Calculated properties

Formula	Theory	Minimum adsorbate–surface N–Ir distance [Å]	Minimum adsorbate–surface Si–Ir distance [Å]	C–N bond length in the adsorbate [Å]	d(C–C) in the adsorbate [Å]	C–Si bond length in the adsorbate [Å]
Ir(111) with adsorbed SiC(CH3)(NCH3)2	rev-vdW-DF2	2.13	2.25	1.47	1.51	1.98